Computed values

r2SCAN+rVV10 predicts that 3R-molybdenum(IV) telluride (space group R3m) (evaluated at temperature T = 600 K) has a lattice contribution to the thermal conductivity parallel to a of 13 W/(m K), a phonon thermal conductivity along b of 13 W/(m K) and a lattice thermal conductivity along [001] of 0.99 W/(m K).
r2SCAN+U gives LaCrTeO6 (space group P-31c) (evaluated at temperature T = 300 K) a lattice contribution to the thermal conductivity parallel to a of 8.6 W/(m K), a phonon thermal conductivity along b of 8.6 W/(m K) and a lattice thermal conductivity along [001] of 6.2 W/(m K).
r²SCAN predicts that ZnAl4As4Se (space group R3m) (at 600 K) has a lattice contribution to the thermal conductivity parallel to a of 12 W/(m K), a phonon thermal conductivity along b of 12 W/(m K) and a lattice thermal conductivity along [001] of 6.8 W/(m K).
r2SCAN+rVV10 predicts that Ca2CuO2Br2 (space group I4/mmm) (at 300 K) has a lattice thermal conductivity of 3.2 W/(m K), a kL (no isotope scattering) of 3.2 W/(m K), a lattice thermal conductivity including grain-boundary scattering (100 nm grains) of 2.6 W/(m K), a phononic thermal diffusivity of 1.6 mm²/s, an isochoric heat capacity per unit volume of 2.03 MJ/(m³ K) and a heat-capacity-weighted anharmonic linewidth-to-frequency ratio in percent of 4.6.